crystal  symmetry  case  method  remark  result
BN  F-43m  interstitial O, charge +1, 1 unpaired electron, no free-carrier scattering, 1e20 defects/cm³  r2SCAN + T-matrix and Boltzmann transport  this method missed its lab check on dopants that give free carriers; the defect's scattering is probably a little low; leaves out scattering by the defect's spin or reorientation  lattice thermal conductivity at 300 K (free paths limited by boundaries to 20 nm) 55.9 W/(m K); lattice thermal conductivity at 300 K (free paths limited by boundaries to 100 nm) 137 W/(m K); lattice thermal conductivity at 300 K (free paths limited by boundaries to 1000 nm) 264 W/(m K)
4H-SiC(0001) surface with one OH bonded to each topmost Si atom  -  Hf atom (in C8H25HfN4; bonded to 4 N, and to O of the surface) of reacted Hf(NMe2)4 (turned into C8H25HfN4 (with H from the slab, on O)), 1.02 nm⁻² coverage  HSE06 ΔSCF on r2SCAN+rVV10 geometries  its lab check passed, but had no case like this; an idealized termination; its calibration, in a metal, may not carry over; other products may be lower; less sure for a transition metal in a compound  core-level Hf 4f7/2 binding energy (from the vacuum level of the adsorbate-free surface, calibrated to one measured line) 20.87 eV